First-principles data

When vanadium (V, which isn't a vacancy) on Hf's site in HfO2 [P42/nmc] is calculated with G0W0@r2SCAN + r2SCAN relaxation energies (remark: less sure for a partly filled d or f shell; a charge may not be stable; the host's gap may be too narrow; not converged with the cell's size; not checked against measurements), the (+1/0) donor level above the valence band is 2.87 eV.
We ran r2SCAN on an O atom (bonded to 3 Ga; 3.90 Å from the defect) at interstitial H (charge -1; as a hydroxyl; nearest metals Ga at 2.2 Å, Ga at 2.3 Å, In at 2.7 Å, Ga at 3.3 Å and Ga at 3.6 Å) in amorphous In-Ga-O with In:Ga = 1:5 (remark: such values missed their lab check; a learned potential made the glass; the structure isn't a minimum in HSE06; it may ionize in a larger cell; metals trap two of the electrons, and in HSE06 such forms are almost never as stable as charge +1) and found that its C_Q (e²qQ/h) of ¹⁷O is 6.14 MHz and its η (EFG) is 0.10.
We ran RPBE on rescaled rev-vdW-DF2 geometries on subsurface F_i in Mo(111) (1.9 F nm⁻², minimum-energy site for 2.15 Å ≤ depth ≤ 4.3 Å) (remark: the same calculation in rev-vdW-DF2 missed its lab check on pure metals) and found that its reaction energy for HF(g) → F(absorbed) + ½ H2(g) (negative if exothermic) is 4.25 eV and its energy relative to the adsorbed state F* is 5.52 eV.
We ran RPBE on r2SCAN+rVV10 geometries on one rhenium atom on free-standing monolayer 1H-MoSe2 with oxygen in place of one selenium of the upper face (remark: not checked against measurements; a trap on the path costs more to leave; leaving the opening costs more) and found that its permeation barrier through the sheet from the upper side, relative to the adsorption site where the atom lands is 0.20 eV and its Eb(bottom→top) through the sheet, referenced to the landing site is 1.70 eV.
When the gas-phase conversion of Zr(N(CH3)2)4 to Zr(N(CH3)2)3(SiH3) by Si2H6 with elimination of SiH3N(CH3)2 is calculated with ωB97M-V//ωB97X-D3(BJ) (remark: not checked against measurements), the H(products) − H(reactants) at 298 K is 28.0 kJ mol⁻¹, the reaction Gibbs energy ΔrG at 100 °C and 1 bar is 23.9 kJ mol⁻¹, the reaction Gibbs energy ΔrG at 200 °C and 1 bar is 22.2 kJ mol⁻¹, the reaction Gibbs energy ΔrG at 300 °C and 1 bar is 20.5 kJ mol⁻¹ and the reaction Gibbs energy ΔrG at 400 °C and 1 bar is 18.7 kJ mol⁻¹.
When the reaction Rh(CH2CHCH2)(CO)2* → Rh(CO)2* + CH2CHCH2* on Al/Rh-terminated RhAl(110) precovered with 15.8 Rh per nm² (1.01 nm² cell) is calculated with RPBE//rev-vdW-DF2 (remark: the saddle is mainly another motion than the bond's breaking; it binds differently on the clean surface), the transition-state destabilisation relative to the clean surface, both energies referenced to the gas (positive = less stable) is 0.35 eV.
We ran HSE06 on r2SCAN geometries on an O atom (bonded to 1 In, 2 Ga and 1 Zn; 2.41 Å from the defect) at an O vacancy with one H 2.1 Å away (charge -1; as H on metal; the missing O was bonded to 1 In and 2 Ga; the metals nearest to the vacant site are Ga at 1.6 Å, Ga at 1.6 Å, In at 2.3 Å, Ga at 3.5 Å and Ga at 3.8 Å) in amorphous In-Ga-Zn-O (In:Ga:Zn = 2:3:1) (remark: such values missed their lab check; a learned potential made the glass; metals trap two of the electrons, and in HSE06 such forms are almost never as stable as charge +1; the sign means little, as η is near 1) and found that its C_Q (e²qQ/h) of ¹⁷O is -1.70 MHz.
We ran HISS + one-dimensional multiphonon theory with HSE06 coupling on vanadium (V, which isn't a vacancy) on Al's site in wurtzite AlN [P63mc] (net spin 0 μB at charge +2 and 1 μB at charge +1) (remark: other routes probably dominate; such values missed their lab check badly, and real capture can be far faster) and found that its hole capture cross section by direct multiphonon emission at 300 K for the defect in charge state +1 is 5.8e-23 cm².
We ran DD-PBE0 on HSE06 geometries on a platinum dopant on an aluminum site (PtAl) in sapphire (Al2O3) (charge 0, spin 1/2, about C1 symmetry, nucleus: O with 3 Al at 1.84 to 1.99 Å and 1 Pt at 2.00 Å, 2.0 Å from the atom with the most spin, mean of 2 alike) and found that its ¹⁷O isotropic hyperfine coupling constant is -10.6 MHz, its ¹⁷O anisotropic HFCC A_aniso (A∥ = A_iso + 2A_aniso) is -3.01 MHz, its e²qQ/h for ¹⁷O is -5.01 MHz and its atomic spin population (Voronoi partitioning) is 0.013 electrons.
We ran RPBE//rev-vdW-DF2 on the surface decomposition Al(C2H5)* → Al* + C2H5* on Ni2Al3(10-11) terminated by aluminum (remark: this method puts whole depositions too far uphill) and found that its reaction energy with each species adsorbed separately is -0.11 eV.
When an O atom (bonded to 1 In and 3 Zn; 3.84 Å from the defect) at an O vacancy (charge 0; the missing O was bonded to 1 In, 1 Ga and 2 Zn; nearest metals Ga at 1.4 Å, Zn at 1.6 Å, Zn at 1.7 Å, In at 2.7 Å and Zn at 3.3 Å) in amorphous In-Ga-Zn-O (In:Ga:Zn = 5:1:6) is calculated with r2SCAN (remark: not checked against measurements; a learned potential made the glass; with the core hole its sign may differ), the O 1s binding energy shift without final-state effects, relative to the O average in the defect-free film is 0.46 eV and the O 1s binding energy shift without final-state effects, relative to the same atom in the absence of the defect is -0.01 eV.
We ran HSE06 on the fluorine-vacancy pair (FO–VGa) in beta-Ga2O3 [C2/m, no. 12] (mean bond lengths 1.84 Å to the 4 O neighbours of the Ga site and 1.91 Å to the 3 Ga neighbours of the O site, net magnetization 3 μB at charge +1 and 2 μB at charge 0, metastable configuration of charge 0) (remark: the spin is unsure; the host also self-traps holes; such barriers missed their lab check, and real ones can be far lower) and found that its classical barrier for hole capture at charge state 0 (configuration-coordinate diagram) is 0.00 eV and its Marcus hole-capture barrier, q = 0 is 0.00 eV.
When substitutional silver (AgC) in diamond (C) (net spin moment: 1 μB for charge +2, 2 μB for charge +1) is calculated with DD-r2SCAN (remark: the spin is unsure; such values missed their lab check), the vertical photoluminescence energy for electron capture at charge +2 is 4.93 eV, the vertical absorption energy for exciting an electron from the defect at charge +1 to the conduction band is 5.30 eV, the vertical luminescence energy for valence-band hole capture, initial defect charge +1 is 0.29 eV and the optical ionization energy (vertical) for hole detrapping from charge +2 is 0.65 eV.
We ran PBEsol on rescaled r2SCAN geometries on the V_Si–S complex in cubic CoSi [P213, no. 198] (remark: not checked against measurements; the small cell strains the interstitial, raising its energy) and found that its base-10 logarithm of the number of vacancies per host atom needed to bind half of the sulfur atoms at 100 °C is -103.0, its base-10 logarithm of the number of vacancies per host atom needed to bind half of the sulfur atoms at 400 °C is -57.2 and its base-10 logarithm of the number of vacancies per host atom needed to bind half of the sulfur atoms at 800 °C is -36.0.
We ran RPBE//r2SCAN+rVV10 on the reaction O(surface) + Cl2(g) → 2 Cl(surface) + 1/2 O2(g) on bare m-ZrO2(001) in a rearranged geometry after 1:2 exchange of oxygen for chlorine at 0.9 O sites/nm² (periodic surface cell, 1.07 nm² in area) (remark: not checked against measurements) and found that its average reaction energy from zero to this coverage is -1.48 eV.
We ran r2SCAN+rVV10 on a tetragonal P4mm PbZr0.5Ti0.5O3(001) slab between two TiC(001) contacts held at the same potential (16 cation planes thick, ending in (Zr,Ti)O2 below and PbO above, ordered alloy, rock-salt TiC strained to fit the film, abrupt single-domain model, polarized toward the top interface, at the interface that the polarization points toward) (remark: not checked against measurements; the electrode is strained by up to 7.7%) and found that its interface distance d from the film's terminal cations to the electrode's first atomic layer is 2.46 angstrom, its intralayer buckling of the electrode's 1st layer is 0.86 angstrom, its electrode Bader charge (half nearest the interface) is 0.41 e/nm², its mean Bader charge on the outermost oxygen atoms of the film is -1.24 e and its largest outward offset of the film's O from its terminal cation layer is -0.16 angstrom.
When an O atom (neighbours Ga at 1.81 Å (which has 4 O), Zn at 1.89 Å (4 O), Zn at 1.95 Å (4 O); 2.65 Å from the defect) at interstitial H (charge -1; as H on metal; nearest metals Zn at 1.6 Å, Zn at 1.7 Å, Ga at 2.8 Å, Ga at 3.3 Å and Zn at 3.4 Å) in amorphous Ga-Zn-O with Ga:Zn = 1:1 is calculated with LAK ΔSCF on r2SCAN geometries (remark: not checked against measurements; a learned potential made the glass; usually not the lowest form at this charge; includes a lasting rearrangement of the glass; without the cell's charged background, about 0.2 eV higher per unit of positive charge), the ΔBE(O 1s) relative to the O mean in the defect-free film is -0.36 eV.
When interfacial Si in the Ir(111)/Si3N4(0001) coincidence interface (beta polymorph of Si3N4) (Γ = 1/1.60 atoms/nm², 25:3 interface supercell, twisted by 30°, Si3N4 lattice strained 3.2% and 3.2%) is calculated with PBEsol (remark: not checked against measurements; an idealized interface, with no sites tried inside the Si3N4), the E_seg at the most favorable segregation site, relative to a substitutional site in bulk Ir (negative if bound) is -1.31 eV.
We ran BEEF-vdW on rev-vdW-DF2 geometries on an ordered monolayer of the amine C10H6F17N (R-NH2 → RNH2*, R = 1H,1H,2H,2H-perfluorodecyl) on bare Ni(111) surface (coverage 2.75 molecules nm⁻², 1 per surface cell) (remark: not checked against measurements; uncertain by about 0.2 μB) and found that its ΔM_spin of the FM slab upon adsorption is -0.2 μB per molecule.
When Zr(NMe2)4 adsorbed on bare α-quartz SiO2(0001), closed by siloxane bridges (molecular adsorption, coverage 0.70 nm⁻²) is calculated with r2SCAN+rVV10, the shortest adsorbate-surface H(ads)···Si(surf) contact (non-bonded) is 2.89 angstrom and the largest change in Zr-N bond length on adsorption is 0.019 angstrom.
We ran r2SCAN-D4/SMD//B3LYP-D4 on aqueous Si-O scission with H3PO4 as the etching species (SiF3-OSiF3 cluster for SiO2) (3 extra explicit H2O, [etchant] = 1 M, associative alternative to the lowest pathway found) (remark: this method missed its lab check) and found that its Gibbs energy of activation at 25 °C taken as the largest increase from the reactants or any preceding minimum is 42.7 kJ mol⁻¹.
When gaseous NbF5(NMe3) (name: pentafluoro(trimethylamine)niobium) is calculated with ωB97X-D3(BJ), the max. bond angle F-Nb-N is 176 deg.
We ran r2SCAN on hexagonal V2AlC [P63/mmc, no. 194] (MAX phase, shear on the (0001) plane in the [1-100] direction, all other stress components relaxed) and found that its ε⊥ (normal to the slip plane) at shear strain γ = 1.4% is 0.0 %, its ε⊥ (normal to the slip plane) at shear strain γ = 3.5% is 0.1 %, its ε⊥ (normal to the slip plane) at shear strain γ = 7% is 0.6 %, its ε⊥ (normal to the slip plane) at shear strain γ = 8.8% is 0.9 %, its ε⊥ (normal to the slip plane) at shear strain γ = 10.5% is 1.3 % and its ε⊥ (normal to the slip plane) at shear strain γ = 12.2% is 1.6 %.
We ran r2SCAN+rVV10 on the band of the Ga-O stretch of O bonded to Al, Ga and In (mixed with the Al-O stretch of O bonded to Al, Ga and In; skeletal bend at In bonded to five O; one mode per cell) at the reacting site after the step O-H* + AlMe3 → O-AlMe2* + CH4 on amorphous InGaZnO4 surface model (OH coverage = 6.9 nm⁻²) (computational cell 1.2 nm² in area) (remark: one small patch, and a learned potential made the glass; the product may have lower forms) and found that its mean length of the bonds involved in the stretch is 1.817 angstrom, its axial component of the bond's Cartesian interatomic force constant is 15.9 eV/Å² and its relative contribution of the named vibration to the band is 35 %.
We ran RPBE on r2SCAN geometries on an additional vanadium atom in the amorphous Mo2C matrix (atom relaxed after insertion at the largest voids, unweighted mean over sites) (remark: the same calculation in r2SCAN missed its lab check; a learned potential made the glass; single hops understate the barrier to diffusion) and found that its migration barrier of the lowest-energy single hop, relative to its starting site is 2.00 eV and its E_sol at the TS of the minimum-barrier hop (vs. bulk V) is 2.08 eV.
We ran PBEsol ΔSCF on r2SCAN+rVV10 geometries on an N atom (bonded to 2 C and Ti; one of 2 alike) of intact adsorbed Ti(NMe2)4 on clean (110)-oriented GaAs surface (surface concentration Γ = 0.74 nm⁻²) (remark: its lab check passed, but had no case like this) and found that its N 1s BE (vs. E_vac of the adsorbate-free surface, one-point calibration to experiment) is 403.42 eV.
We ran r2SCAN+rVV10 on a zero-bias (short-circuit) wurtzite GaN(0001) capacitor with two IrO2-terminated SrIrO3(001) contacts (8 cation planes thick, cubic perovskite SrIrO3 strained to fit the film, single domain, planes counted from the interface that the polarization points away from) (remark: not checked against measurements; an electrode reconstructed; an interface reacted) and found that its out-of-plane polar cation–anion displacement δz in cation plane 1 is 0.73 angstrom, its out-of-plane polar cation–anion displacement δz in cation plane 2 is 0.63 angstrom, its out-of-plane polar cation–anion displacement δz in cation plane 3 is 0.63 angstrom, its out-of-plane polar cation–anion displacement δz in cation plane 4 is 0.63 angstrom, its out-of-plane polar cation–anion displacement δz in cation plane 5 is 0.64 angstrom and its out-of-plane polar cation–anion displacement δz in cation plane 6 is 0.64 angstrom.
We ran r2SCAN with HSE06 band edges on interstitial molybdenum (Mo_i) in rhombohedral LaAlO3 (under the most favourable growth conditions for the dopant, Δμ_Mo = 0 eV relative to the elemental phase) (remark: a lower state may be missing; not checked against measurements) and found that its ΔHf (EF = E_VBM + Eg/2) is 8.48 eV.
When P at the coincidence interface of Ir(111) with two sheets of graphene (one solute atom per 0.83 nm², matched at 13:16 surface cells, rotated by 13.9°, graphene strained by -0.5% and -0.5%) is calculated with r2SCAN+rVV10 (remark: not checked against measurements; an idealized interface, with no sites tried inside the graphene), the E_seg at the most favorable segregation site, relative to a substitutional site in bulk Ir (negative if bound) is -2.35 eV.
We ran ωB97X-D3(BJ) on gaseous Fe(CO)3(thf) (name: tricarbonyl(tetrahydrofuran)iron) and found that its Fe(center)–C(ligand) distance is 1.838 angstrom, its Fe(center)–O(ligand) distance is 2.064 angstrom, its C–Fe–C angle is 99 deg, its min ∠C-Fe-O is 117 deg and its max. bond angle C-Fe-O is 122 deg.
We ran r2SCAN+rVV10 on Pca2₁ Hf0.5Zr0.5O2 with 6.25% Lu on cation sites, compensated by vacancies on 1.56% of O sites (biaxially strained (+2%) (111) film, single Hf15Zr15Lu2O63 SQS, coherent polarization reversal through the tetragonal structure) and found that its transition-state volume per cation is 34.19 Å^3 and its calculated Eg (at the transition state) is 4.1 eV.
When Ta on Si's site in 4H-SiC [P63mc] (4H polytype, charge -1, spin 1, on the quasi-cubic site of Si, about C3v symmetry, nucleus: Si with 4 C at 1.88 to 1.90 Å, 4.54 Å from the atom with the most spin, mean of 3 alike) is calculated with PBEsol on HSE06 geometries (remark: the isotropic part lacks core polarization), the isotropic ²⁹Si hyperfine parameter A_iso is -4.06 MHz and the anisotropic part b of the silicon-29 hyperfine interaction (where A∥ = a + 2b) is -0.08 MHz.